Computed values

[LAK ΔSCF on r²SCAN geometries] amorphous In-Ga-Zn oxide (In:Ga:Zn = 3:1:2), In atom (with a share of the trapped electrons; neighbours O at 2.12, 2.22 and 2.26 Å; nearest metal Zn at 3.05 Å; 1.47 Å from the defect) at an O vacancy with one H 2.8 Å away (charge -1; as H on metal; the missing O was bonded to 2 In, 1 Ga and 1 Zn; the metals nearest to the vacant site are In at 1.5 Å, In at 2.1 Å, Zn at 2.2 Å, Ga at 2.2 Å and Ga at 3.4 Å) (remark: not checked against measurements; a learned potential made the glass; metals trap two of the electrons, and in HSE06 such forms are almost never as stable as charge +1; without the cell's charged background, about 0.2 eV higher per unit of positive charge): indium 3d core-level binding energy minus its mean value in the film without defects = -0.12 eV
[HSE06 ΔSCF on r²SCAN geometries] amorphous oxide of In and Zn in the atomic ratio 5:1, In atom (neighbours O at 2.07, 2.10, 2.34 and 2.52 Å; H at 1.80 Å; nearest metal In at 3.25 Å; 1.8 Å from the defect) at an O vacancy holding two H (charge 0; as two H on metals; the missing O was bonded to 2 In and 1 Zn; nearest metals Zn at 2.0 Å, In at 2.2 Å, In at 2.5 Å, Zn at 2.7 Å and In at 3.5 Å) (remark: not checked against measurements; a learned potential made the glass; includes a lasting rearrangement of the glass): indium 3d core-level binding energy minus its mean value in the film without defects = 0.12 eV